## perovskite SrTaNO2
DFT-PBEsol results
atomic volume: 13 Å3/atom

## orthorhombic ZrPtSi2 [Pmn21]
DFT-PBEsol results
atomic volume: 15 Å3/atom